- decomposition of WOCl<sub>4</sub>* to WOCl<sub>3</sub>* + Cl* over silicon-terminated tetragonal WSi<sub>2</sub>(112) with preadsorbed hydrogen (7.2 atoms/nm²), 1.24 nm² cell: RPBE//rev-vdW-DF2 (remark: the layer rearranges into a higher form than its reference, and a lower one may exist; DFT didn't follow the whole path; the reactant is unbound in this method, so this means little) activation barrier from the adsorbed reactant 0.47 eV